Cd(OH)2 (space group Cm) by r2SCAN shifted to the HSE06 gap -> threshold energy for direct absorption of 1 per micrometer 4.19 eV, computed onset–gap separation (E_onset − E_gap) 0.76 eV, threshold energy for direct absorption of 10 per micrometer 4.97 eV, direct contribution to the absorption coefficient at 589 nm 0.00 per μm, ideal solar cell efficiency for a 0.5 μm thick absorber with direct absorption only 0.2 %
Li2Sr6Cr2ON8 (space group P-1) by r2SCAN shifted to the HSE06 gap -> threshold energy for direct absorption of 1 per micrometer 2.81 eV, computed onset–gap separation (E_onset − E_gap) 0.04 eV, threshold energy for direct absorption of 10 per micrometer 3.10 eV, direct contribution to the absorption coefficient at 589 nm 0.00 per μm, ideal solar cell efficiency for a 0.5 μm thick absorber with direct absorption only 6.8 %
Ca2V(PO4)(P2O7) (space group P21/c) by r2SCAN+U shifted to the HSE06 gap -> threshold energy for direct absorption of 1 per micrometer 3.61 eV, computed onset–gap separation (E_onset − E_gap) 0.17 eV, threshold energy for direct absorption of 10 per micrometer 6.75 eV, direct contribution to the absorption coefficient at 589 nm 0.00 per μm, ideal solar cell efficiency for a 0.5 μm thick absorber with direct absorption only 0.5 %
CsNaYCl5 (space group C2/c) by r2SCAN+rVV10 shifted to the HSE06 gap -> threshold energy for direct absorption of 1 per micrometer 6.42 eV, computed onset–gap separation (E_onset − E_gap) 0.20 eV, threshold energy for direct absorption of 10 per micrometer 6.67 eV, direct contribution to the absorption coefficient at 589 nm 0.00 per μm, ideal solar cell efficiency for a 0.5 μm thick absorber with direct absorption only 0.0 %
FrTlF2 (space group C2/m) by r2SCAN shifted to the HSE06 gap -> threshold energy for direct absorption of 1 per micrometer 4.80 eV, computed onset–gap separation (E_onset − E_gap) 0.13 eV, threshold energy for direct absorption of 10 per micrometer 5.17 eV, direct contribution to the absorption coefficient at 589 nm 0.00 per μm, ideal solar cell efficiency for a 0.5 μm thick absorber with direct absorption only 0.0 %
KNdP4O12 (space group C2/c) by r2SCAN shifted to the HSE06 gap (remark: 4f levels left out) -> threshold energy for direct absorption of 1 per micrometer 7.96 eV, computed onset–gap separation (E_onset − E_gap) 0.54 eV, threshold energy for direct absorption of 10 per micrometer 8.64 eV, direct contribution to the absorption coefficient at 589 nm 0.00 per μm, ideal solar cell efficiency for a 0.5 μm thick absorber with direct absorption only 0.0 %
CaPb2SnCl8 (space group P2/m) by r2SCAN shifted to the HSE06 gap + SOC -> threshold energy for direct absorption of 1 per micrometer 3.47 eV, computed onset–gap separation (E_onset − E_gap) 0.31 eV, threshold energy for direct absorption of 10 per micrometer 3.82 eV, direct contribution to the absorption coefficient at 589 nm 0.00 per μm, ideal solar cell efficiency for a 0.5 μm thick absorber with direct absorption only 1.3 %
KNbOBr2Cl2 (space group C2) by r2SCAN+rVV10 shifted to the HSE06 gap -> threshold energy for direct absorption of 1 per micrometer 3.05 eV, computed onset–gap separation (E_onset − E_gap) 0.07 eV, threshold energy for direct absorption of 10 per micrometer 3.16 eV, direct contribution to the absorption coefficient at 589 nm 0.00 per μm, ideal solar cell efficiency for a 0.5 μm thick absorber with direct absorption only 4.2 %
Cs2LiH3 (space group Cmcm) by r2SCAN shifted to the HSE06 gap -> threshold energy for direct absorption of 1 per micrometer 4.08 eV, computed onset–gap separation (E_onset − E_gap) 0.06 eV, threshold energy for direct absorption of 10 per micrometer 4.25 eV, direct contribution to the absorption coefficient at 589 nm 0.00 per μm, ideal solar cell efficiency for a 0.5 μm thick absorber with direct absorption only 0.0 %
C11H12N2O2 (space group P-1) by r2SCAN+rVV10 shifted to the HSE06 gap -> threshold energy for direct absorption of 1 per micrometer 3.97 eV, computed onset–gap separation (E_onset − E_gap) 0.00 eV, threshold energy for direct absorption of 10 per micrometer 3.99 eV, direct contribution to the absorption coefficient at 589 nm 0.00 per μm, ideal solar cell efficiency for a 0.5 μm thick absorber with direct absorption only 0.0 %
K2PbZr3O8 (space group R3m) by r2SCAN shifted to the HSE06 gap + SOC -> threshold energy for direct absorption of 1 per micrometer 4.79 eV, computed onset–gap separation (E_onset − E_gap) 0.13 eV, threshold energy for direct absorption of 10 per micrometer 4.91 eV, direct contribution to the absorption coefficient at 589 nm 0.00 per μm, ideal solar cell efficiency for a 0.5 μm thick absorber with direct absorption only 0.0 %
NaLa4AuO8 (space group Cmmm) by r2SCAN shifted to the HSE06 gap -> threshold energy for direct absorption of 1 per micrometer 4.69 eV, computed onset–gap separation (E_onset − E_gap) 0.97 eV, threshold energy for direct absorption of 10 per micrometer 5.43 eV, direct contribution to the absorption coefficient at 589 nm 0.00 per μm, ideal solar cell efficiency for a 0.5 μm thick absorber with direct absorption only 0.0 %
C11H16Cl2N2OPd (space group C2) by r2SCAN+rVV10 shifted to the HSE06 gap -> threshold energy for direct absorption of 1 per micrometer 4.43 eV, computed onset–gap separation (E_onset − E_gap) 0.45 eV, threshold energy for direct absorption of 10 per micrometer 5.01 eV, direct contribution to the absorption coefficient at 589 nm 0.00 per μm, ideal solar cell efficiency for a 0.5 μm thick absorber with direct absorption only 0.0 %
CH3O3PPb (space group R-3) by r2SCAN+rVV10 shifted to the HSE06 gap -> threshold energy for direct absorption of 1 per micrometer 5.65 eV, computed onset–gap separation (E_onset − E_gap) 0.35 eV, threshold energy for direct absorption of 10 per micrometer 6.04 eV, direct contribution to the absorption coefficient at 589 nm 0.00 per μm, ideal solar cell efficiency for a 0.5 μm thick absorber with direct absorption only 0.0 %
PbMgHg2F8 (space group P2/m) by r2SCAN shifted to the HSE06 gap -> threshold energy for direct absorption of 1 per micrometer 4.58 eV, computed onset–gap separation (E_onset − E_gap) 0.76 eV, threshold energy for direct absorption of 10 per micrometer 4.70 eV, direct contribution to the absorption coefficient at 589 nm 0.00 per μm, ideal solar cell efficiency for a 0.5 μm thick absorber with direct absorption only 0.0 %
(C2H10N2)(C4H2O4) (space group P-1) by r2SCAN+rVV10 shifted to the HSE06 gap -> threshold energy for direct absorption of 1 per micrometer 4.84 eV, computed onset–gap separation (E_onset − E_gap) 0.16 eV, threshold energy for direct absorption of 10 per micrometer 5.08 eV, direct contribution to the absorption coefficient at 589 nm 0.00 per μm, ideal solar cell efficiency for a 0.5 μm thick absorber with direct absorption only 0.0 %